Calculations on interstitial helium (He_i) in Mo3Al [Pm-3n, #223] (preferred site, He(g) reference state) with r²SCAN+rVV10 on rescaled r²SCAN geometries (remark: not checked against measurements) yield an E_sol (no ZPE) of 5.08 eV and an E_sol incl. r2SCAN ZPE of 5.18 eV.

With r2SCAN meta-GGA, we obtain for substitutional rhenium on the molybdenum site (ReMo) in moly disilicide (MoSi2) [I4/mmm, #139] (element-rich limits at μi = μi(pure element) or where a vacancy formation energy reaches zero, other compounds neglected) (remark: not checked against measurements; may not be converged with the cell's size) a dissolution energy of Re from bulk Re (Mo-rich) of 0.28 eV and a dissolution energy of Re from bulk Re (Si-rich) of -1.14 eV.